Simulation summary

- β-Si3N4(0001) (6.0 NH2/nm², 6.0 NH/nm²), N atom (in C3H9AlNO; bonded to 2 H and Al) of the adsorbed product of the step N-AlMe(OiPr)* + NH3 → N-Al(NH2)(OiPr)* + CH4 (earlier: AlMe2(OiPr) monomer binds at N-H and loses Me as CH4), coverage 0.67 per nm²: r²SCAN on r²SCAN+rVV10 geometries (remark: the product may have lower forms) initial-state Bader charge of N (no core hole) -1.58 e, atoms-in-molecules (AIM) charge on N with the core vacancy present and its charge counted -1.36 e, ΔN_Bader of the adsorbate (core-hole state minus ground state, overestimates charge transfer) 0.15